## SnCoNb (F-43m, no. 216)
GGA-PBE results
calculated minimum direct energy gap: 1.30 eV